Computed values

When the band of the torsion of SiH2 bonded to Si (mixed with the motion of the slab's own bonds; the lower in wavenumber of 2 such; one mode per cell) at the reacting site after the step Si2H6(g) → Si2H5* + H* (at the two atoms of one dimer (bare Si and bare Ge)) on clean Si(001)-2×1 (2.4 nm² cell) is calculated with r2SCAN+rVV10 (remark: not checked against measurements; the product may have lower forms; less sure, as it couples to atoms that were held), the surface-normal component of the infrared intensity per cell is 0.0 km/mol.
When an intermediate of the gas-phase protolysis PtH(CH3)(cod) + H2 → PtH2(cod) + CH4 (singlet, whose only reacting bonds are the old Pt-C and the new Pt-H; cod: 1,5-cyclooctadiene) is calculated with ωB97X-D3(BJ), the H–C distance (bond formed in the reaction) is 2.50 Å and the Mayer bond order for the hydrogen–carbon bond established in the course of the reaction is 0.00.
When the (Hf(Al) + H(i)) complex in θ-Al2O3 [#12] (charge -2, Cs symmetry, local vibrational mode: the 2nd highest of 3) is calculated with HSE06 at r2SCAN's lattice, the harmonic vibrational frequency (100-site supercell, single k-point) is 1485 1/cm.
When an O atom (bonded to C, and to Cu of the surface) of intact adsorbed HCOOH on bare Cu(100) (coverage 0.99 per nm²) is calculated with r2SCAN+rVV10, the bonded O–C distance is 1.22 Å, the r(O_ads–Cu_surf) is 2.08 Å and the height h above the top non-H atom of the adsorbate-free slab is 2.2 Å.